DFT results

Task: estimate the r2SCAN on HSE06 geometries result for substitutional vanadium on the titanium site in anatase (TiO₂) (charge state +2, total spin 1/2, approximate point group C1) (remark: a lower, rearranged state exists).
Answer: total spin population on the O atoms 1.08 electrons, total spin population on the Ti atoms -0.05 electrons and total spin population on the V atoms -0.03 electrons

Task: estimate the DD-RSH-CAM result for Cd on Sc's site in cubic Sc2O3 [Ia-3] (on the 8a site with 6 O neighbours at a mean 2.12 Å) (remark: this charge state isn't settled).
Answer: r_min(Cd–O), charge state q = +1 2.18 Å, Cd dopant offset from the lattice site at q = +1 0.00 Å, r_min(Cd–O), charge state q = -1 2.28 Å and Cd dopant offset from the lattice site at q = -1 0.00 Å

Task: estimate the r2SCAN ΔSCF result for the O atom (of those within 4 Å) whose 1s level changes most at an O vacancy (charge +2) in a-InGaO (In:Ga = 3:1) (remark: not checked against measurements; a learned potential made the glass; without the cell's charged background, about 0.2 eV higher per unit of positive charge; some sites aren't minima in HSE06; some sites include a lasting rearrangement of the glass).
Answer: O 1s XPS binding-energy shift from the element's mean in the defect-free film (35-site average) 0.40 eV, O 1s binding energy minus its mean over O atoms in the defect-free film, lowest of 35 sites -0.54 eV, O 1s BE shift vs. the defect-free film's O mean (highest of 35 sites) 1.10 eV, average O 1s BE shift for the 7 sites with 2 In and 1 Ga nearest neighbors (vs. the O mean in the defect-free film) 0.28 eV, average O 1s BE shift for the 6 sites with 2 In and 2 Ga nearest neighbors (vs. the O mean in the defect-free film) 0.79 eV and mean O 1s core-level binding-energy shift over the 6 sites bonded to 3 In (relative to the O mean in the defect-free film) -0.11 eV

Task: estimate the rev-vdW-DF2 result for the reaction HfHCpN* → HfHN* + (Cp)* on Hf/N-terminated HfN(100) (remark: this method puts whole depositions too far uphill).
Answer: reaction energy for separately adsorbed reactants and products 0.95 eV

Task: estimate the DFT-LDA result for a bilayer of GaSe-type GaInS2 (S-In-Ga-S from the bottom) on SnSe2 in AbC AccA stacking (site order bottom to top, uppercase = anion, coherently strained layers) (remark: not checked against measurements).
Answer: VBM relative to the vacuum level above -5.636 eV and conduction-band minimum (CBM) measured from the upper-surface vacuum level -5.031 eV

Q: What does DD-RSH-CAM give for a molybdenum interstitial in cubic CdMg₃Te₄ [P4̄3m] (ordered alloy) (remark: a lower state may be missing; spin-orbit coupling matters here, and is left out; less sure for a partly filled d or f shell; this method missed its lab check)?
A: The (3+/2+) level relative to the valence band maximum is 0.48 eV, the (3+/2+) level's depth below the conduction band minimum is 2.88 eV, the (2+/+) level relative to the valence band maximum is 1.15 eV, the (2+/+) level's depth below the conduction band minimum is 2.21 eV, the (+/0) level relative to the valence band maximum is 2.72 eV and the (+/0) level's depth below the conduction band minimum is 0.64 eV.

Q: What does GGA-PBEsol give for the amorphous phase of Ir₃₆Ta₂₄N₄₀ (generated by melt quenching) (remark: some light atoms bonded to each other; its elements have begun to separate, so it may depend on the cell's size; not fully relaxed; a learned potential made the glass)?
A: The Fermi-level density of states is 0.45 states/(eV atom).

Q: What does r2SCAN+rVV10 give for a shorted capacitor of wurtzite Al0.67Sc0.33N (0001) between Ru(0001) electrodes (8 cation planes thick, ordered alloy with zigzag chains of the rarer cation, hcp Ru strained to fit the film, abrupt single-domain model, with 1/3 N added for each outermost cation at its top interface, polarized toward the top interface, planes counted from the interface that the polarization points away from) (remark: not checked against measurements)?
A: The out-of-plane polar cation–anion displacement in cation layer 7 is 0.51 Å and the out-of-plane polar cation–anion displacement in cation layer 8 is 0.56 Å.

Q: What does HISS give for an As dangling bond (backed by two Ga) with added SH near the interface of Al2O3 on As-terminated GaAs(001) (0.7 Å into the GaAs from interface 1, the upper As-terminated (001) face of GaAs against Al2O3) (remark: one site in one model; the site was built around H, so may be tight; a lower structure may be missing; the passivant doesn't stay bonded at the defect; the defect moves or rebonds away from this site; not checked against measurements)?
A: The passivation reaction energy (negative if exothermic) exchanging atoms with orthorhombic S8 and H2 molecules (Fermi level at mid-gap of GaAs) is -0.94 eV and the energy of passivation by H₂S with release of 1/2 H₂ (exothermic if negative), Fermi level at mid-gap of GaAs is -0.44 eV.

Task: estimate the r2SCAN molecular dynamics result for the recoil ejection of F from the surface of AlN(0001) surface with F at three-quarter coverage with respect to the top Al layer (primary knock-on atom F in the topmost position, 1 F–Al bond to the slab, directed along the normal toward vacuum, 1.00 nm² cell, 0 K) (remark: not checked against measurements; the fragment may still share charge with the slab where its flight was stopped).
Answer: estimated kinetic energy remaining in the outward motion of F once free of the surface, given a recoil of 8.022 eV 0.41 eV

Task: estimate the r2SCAN with a full core hole result for an O atom (neighbours Zn at 1.93 Å (which has 3 O), Zn at 2.01 Å (4 O), In at 2.18 Å (6 O), In at 2.20 Å (5 O); 2.59 Å from the defect) at an O vacancy (charge +2; the missing O was bonded to 3 In and 1 Zn; nearest metals In at 2.2 Å, Zn at 2.2 Å, In at 2.5 Å, In at 2.5 Å and Zn at 3.2 Å) in a-InZnO (In:Zn = 1:2) (remark: such values missed their lab check; a learned potential made the glass; includes a lasting rearrangement of the glass).
Answer: O K-edge XANES onset shift (same atom, with defect minus without) -0.37 eV and O K-edge XAS centroid shift vs. the same atom in the defect-free structure -0.07 eV

Q: What does rev-vdW-DF2 give for CHCH2CO adsorbed on Ir(100)?
A: The Bader charge on the adsorbate (net) is -0.30 e, the change in work function due to adsorption of one adsorbate per 1.19 nm² is -0.27 eV and the highest-frequency harmonic mode of the adsorbate is 2951 cm^-1.